First-principles data

Task: estimate the DFT-r2SCAN result for Ag2MgGeS4 (#31).
Answer: static k value 8.0

Q: What does HSE06 with spin–orbit coupling give for electrons in Li3AlN2 (Ia-3)?
A: The thermopower S with 1e+18 carriers/cm³ at 900 K is -612 uV/K, the thermopower S with 1e+19 carriers/cm³ at 900 K is -414 uV/K, the thermopower S with 1e+20 carriers/cm³ at 900 K is -223 uV/K and the thermopower S with 1e+21 carriers/cm³ at 900 K is -74 uV/K.

Task: estimate the DFT-r2SCAN result for Zn2GaCr3Se8 (#166).
Answer: mean phonon frequency ⟨ω⟩ for Zn atoms 141 cm-1, mean phonon frequency ⟨ω⟩ for Ga atoms 141 cm-1, mean phonon frequency ⟨ω⟩ for Cr atoms 227 cm-1 and mean phonon frequency ⟨ω⟩ for Se atoms 161 cm-1

Task: estimate the DFT-r2SCAN result for the N 1s level in Zr3Zn3N (#227) (reference: TiN, in space group 225).
Answer: Fermi-level-referenced binding energy (BE) 396.91 eV, chemical shift of the core level -0.26 eV, initial-state BE shift -0.27 eV and BE shift due to core-hole screening 0.01 eV

Q: What does DFT-r2SCAN give for Mg2SnSiP4 (#82)?
A: The optical dielectric constant is 7.97, the ionic permittivity is 2.53, the refractive index is 2.82, the birefringence δ is 0.089, the optical reflectivity at photon energies below Eg is 0.227 and the αe is 30.6 Å³ per formula unit.

Q: What does HSE06 with spin–orbit coupling give for electron carriers in Ge-III?
A: The thermopower S with 1e+18 carriers/cm³ at room temperature is -332 uV/K, the thermopower S with 1e+19 carriers/cm³ at room temperature is -155 uV/K, the thermopower S with 1e+20 carriers/cm³ at room temperature is -65 uV/K and the thermopower S with 1e+21 carriers/cm³ at room temperature is -60 uV/K.

Task: estimate the DFT-r2SCAN result for La6Al2GeS14 (#143) (temp. 300 K).
Answer: median phonon mean free path for heat conduction 54 nm, median heat-carrier speed 2.5 km/s and median lifetime of the phonons responsible for heat conduction 16 ps

Q: What does DFT-r2SCAN give for SnNbO4 (#8)?
A: The first-neighbor distance r(Nb–O) is 1.89 angstrom and the first-neighbor distance r(Sn–O) is 1.98 angstrom.